binary-encounter-Bethe (BEB) theory on G0W0 levels//ωB97X-D3(BJ) run on gaseous Hf(SiH3)(OMe)3, name: trimethoxo(silyl)hafnium (remark: not checked against measurements) finished: Maxwellian electron-impact ionization rate coefficient at Te = 2 eV = 7.8e-16 m³/s, Maxwellian electron-impact ionization rate coefficient at Te = 3 eV = 5.8e-15 m³/s, Maxwellian electron-impact ionization rate coefficient at Te = 5 eV = 3.5e-14 m³/s, Maxwellian electron-impact ionization rate coefficient at Te = 10 eV = 1.7e-13 m³/s
binary-encounter-Bethe (BEB) theory on G0W0 levels//ωB97X-D3(BJ) run on gaseous [CuCl]2, name: copper monochloride dimer (remark: not checked against measurements) finished: Maxwellian electron-impact ionization rate coefficient at Te = 2 eV = 3.5e-16 m³/s, Maxwellian electron-impact ionization rate coefficient at Te = 3 eV = 2.7e-15 m³/s, Maxwellian electron-impact ionization rate coefficient at Te = 5 eV = 1.7e-14 m³/s, Maxwellian electron-impact ionization rate coefficient at Te = 10 eV = 8.5e-14 m³/s
binary-encounter-Bethe (BEB) theory on Hartree-Fock orbitals with an ωB97M-V threshold run on gaseous Co(CO)2(NO)(py), name: dicarbonyl(nitrosyl)(pyridine)cobalt (remark: not checked against measurements; its ionization threshold is unsure; spin-contaminated) finished: Maxwellian electron-impact ionization rate coefficient at Te = 2 eV = 7.6e-16 m³/s, Maxwellian electron-impact ionization rate coefficient at Te = 3 eV = 4.3e-15 m³/s, Maxwellian electron-impact ionization rate coefficient at Te = 5 eV = 2.4e-14 m³/s, Maxwellian electron-impact ionization rate coefficient at Te = 10 eV = 1.2e-13 m³/s
binary-encounter-Bethe (BEB) theory on G0W0 levels//ωB97X-D3(BJ) run on gaseous SbI3, name: antimony triiodide (remark: not checked against measurements) finished: Maxwellian electron-impact ionization rate coefficient at Te = 2 eV = 1.4e-15 m³/s, Maxwellian electron-impact ionization rate coefficient at Te = 3 eV = 9.4e-15 m³/s, Maxwellian electron-impact ionization rate coefficient at Te = 5 eV = 5e-14 m³/s, Maxwellian electron-impact ionization rate coefficient at Te = 10 eV = 2.1e-13 m³/s
binary-encounter-Bethe (BEB) theory on G0W0 levels//ωB97X-D3(BJ) run on gaseous PtMe2(cod), name: (1,5-cyclooctadiene)dimethylplatinum (remark: not checked against measurements) finished: Maxwellian electron-impact ionization rate coefficient at Te = 2 eV = 1.6e-15 m³/s, Maxwellian electron-impact ionization rate coefficient at Te = 3 eV = 1e-14 m³/s, Maxwellian electron-impact ionization rate coefficient at Te = 5 eV = 5.9e-14 m³/s, Maxwellian electron-impact ionization rate coefficient at Te = 10 eV = 2.8e-13 m³/s
binary-encounter-Bethe (BEB) theory on G0W0 levels//ωB97X-D3(BJ) run on gaseous SiPhF3, name: trifluoro(phenyl)silane (remark: not checked against measurements) finished: Maxwellian electron-impact ionization rate coefficient at Te = 2 eV = 3.4e-16 m³/s, Maxwellian electron-impact ionization rate coefficient at Te = 3 eV = 2.8e-15 m³/s, Maxwellian electron-impact ionization rate coefficient at Te = 5 eV = 2e-14 m³/s, Maxwellian electron-impact ionization rate coefficient at Te = 10 eV = 1.1e-13 m³/s
binary-encounter-Bethe (BEB) theory on G0W0 levels//ωB97X-D3(BJ) run on gaseous CoMe, name: methylcobalt (remark: not checked against measurements) finished: Maxwellian electron-impact ionization rate coefficient at Te = 2 eV = 5.1e-16 m³/s, Maxwellian electron-impact ionization rate coefficient at Te = 3 eV = 2.9e-15 m³/s, Maxwellian electron-impact ionization rate coefficient at Te = 5 eV = 1.4e-14 m³/s, Maxwellian electron-impact ionization rate coefficient at Te = 10 eV = 6.2e-14 m³/s
binary-encounter-Bethe (BEB) theory on G0W0 levels//ωB97X-D3(BJ) run on gaseous LaPhCl2, name: dichloro(phenyl)lanthanum (remark: not checked against measurements) finished: Maxwellian electron-impact ionization rate coefficient at Te = 2 eV = 9.5e-16 m³/s, Maxwellian electron-impact ionization rate coefficient at Te = 3 eV = 7.2e-15 m³/s, Maxwellian electron-impact ionization rate coefficient at Te = 5 eV = 4.3e-14 m³/s, Maxwellian electron-impact ionization rate coefficient at Te = 10 eV = 2e-13 m³/s
binary-encounter-Bethe (BEB) theory on G0W0 levels//ωB97X-D3(BJ) run on gaseous WOCl3, name: trichlorooxotungsten (remark: not checked against measurements) finished: Maxwellian electron-impact ionization rate coefficient at Te = 2 eV = 3.1e-16 m³/s, Maxwellian electron-impact ionization rate coefficient at Te = 3 eV = 2.8e-15 m³/s, Maxwellian electron-impact ionization rate coefficient at Te = 5 eV = 2e-14 m³/s, Maxwellian electron-impact ionization rate coefficient at Te = 10 eV = 1.1e-13 m³/s
binary-encounter-Bethe (BEB) theory on Hartree-Fock orbitals with an ωB97M-V threshold run on gaseous Mg(OH)(hfac), name: (hexafluoroacetylacetonato)(hydroxo)magnesium (remark: not checked against measurements) finished: Maxwellian electron-impact ionization rate coefficient at Te = 2 eV = 1.5e-16 m³/s, Maxwellian electron-impact ionization rate coefficient at Te = 3 eV = 1.5e-15 m³/s, Maxwellian electron-impact ionization rate coefficient at Te = 5 eV = 1.2e-14 m³/s, Maxwellian electron-impact ionization rate coefficient at Te = 10 eV = 8.1e-14 m³/s
binary-encounter-Bethe (BEB) theory on G0W0 levels//ωB97X-D3(BJ) run on gaseous MgCp(SiH3), name: (cyclopentadienyl)(silyl)magnesium (remark: not checked against measurements) finished: Maxwellian electron-impact ionization rate coefficient at Te = 2 eV = 9.6e-16 m³/s, Maxwellian electron-impact ionization rate coefficient at Te = 3 eV = 6.5e-15 m³/s, Maxwellian electron-impact ionization rate coefficient at Te = 5 eV = 3.6e-14 m³/s, Maxwellian electron-impact ionization rate coefficient at Te = 10 eV = 1.6e-13 m³/s
binary-encounter-Bethe (BEB) theory on G0W0 levels//ωB97X-D3(BJ) run on gaseous WOCl4(PMe3), name: tetrachlorooxo(trimethylphosphine)tungsten (remark: not checked against measurements) finished: Maxwellian electron-impact ionization rate coefficient at Te = 2 eV = 7.5e-16 m³/s, Maxwellian electron-impact ionization rate coefficient at Te = 3 eV = 6.6e-15 m³/s, Maxwellian electron-impact ionization rate coefficient at Te = 5 eV = 4.5e-14 m³/s, Maxwellian electron-impact ionization rate coefficient at Te = 10 eV = 2.4e-13 m³/s